* a-Si$_{3}$N$_{4}$ surface model with 4.3 NH$_{2}$ sites and 4.3 NH sites per nm², etch step (*N)3Si(NH2) + HF(g) + H2O(g) → (*N)3SiF + H2O(g) + NH3(g) (HF replacing NH2, with H2O as the proton's relay), surface Si with pre-reaction bonds to N of 1.73, 1.73, 1.79 and 1.79 Å, of which the 1.73 Å one breaks, lateral cell area 1.16 nm²: r2SCAN+rVV10 (remark: its edge-sharing tetrahedra may be unusually reactive; one patch of a glass that a learned potential made; one site of one small amorphous model; the surface is metastable, as it has a lower form) d(Si–F) of the new bond in the product 1.60 Å
* Si(110):H (1 H per top Si), etch step (*Si)(*SiH)2SiH + HF(g) → (*Si)(*SiH)SiHF + *SiH2 (HF breaking the Si-Si chain bond), 1.25 nm² slab model: r2SCAN+rVV10 d(Si–F) of the new bond in the product 1.62 Å, d(Si–H) of the new bond in the product 1.48 Å
* hydroxylated (101) face of α-cristobalite (SiO$_{2}$) bearing 4.9 Q³ silanols per nm², etch step (*O)3Si(SH) + HF(g) → (*O)3SiF + H2S(g) (HF replacing SH), 1.63 nm² slab model: r2SCAN+rVV10 d(Si–F) of the new bond in the product 1.57 Å
* (100)-(2×1) Si$_{0.5}$Ge$_{0.5}$ with one F on each dimer atom, etch step (*Ge)2SiF2 + HF(g) → (*Ge)SiF3 + *GeH (HF breaking the Si-Ge back bond; once the site has reacted with 1 F2), initial bond lengths at one Si site: Si–F 1.58 and 1.59 Å, Si–Ge 2.37 and 2.37 Å, cell area 1.22 nm²: r2SCAN+rVV10 (remark: one random arrangement of the alloy) bond length of the newly formed Si–F bond in the product state 1.59 Å, bond length of the newly formed Ge–H bond in the product state 1.53 Å